1. L21 Co2FeIn: DFT-PBEsol magnetic moment 1.27 μB/atom
2. EuMn4P12 [Im-3]: PBE+U magnetic moment 0.07 μB/atom
3. Fe5Pd [P-6m2], lattice parameters set to PdNi5 values: DFT-r2SCAN magnetic moment 2.37 μB/atom
4. Co3Fe4Ni [I4/mmm]: DFT-PBEsol magnetic moment 2.15 μB/atom
5. As2Cr2I2V [C2/m], ε_[001] = +2.4%, uniaxial: DFT-PBE magnetic moment 1.29 μB/atom
6. Ba6Cr2O18W3 [R-3m]: PBE+U magnetic moment 0.00 μB/atom
7. CuGeIn2O6 [P-6m2], ε_biax = +3% in the (11-20) plane: PBEsol+D3(BJ) magnetic moment 0.10 μB/atom
8. Ca2ClFeO3, freestanding sheet, +2% equibiaxial in-plane strain: DFT-PBE magnetic moment 0.61 μB/atom
9. HoN [Fm-3m]: WC magnetic moment 2.03 μB/atom [experiment: saturation moment per atom 4.6 μB (0 K)]
10. FeSb [P63/mmc], spins alternating (10-10) planes: DFT-r2SCAN magnetic moment 0.00 μB/atom
11. ordered MnS0.8Se0.2 [Cm]: DFT-PBEsol magnetic moment 2.36 μB/atom
12. CoMn7 [Pmmm]: vdW-DF-C09 magnetic moment 0.08 μB/atom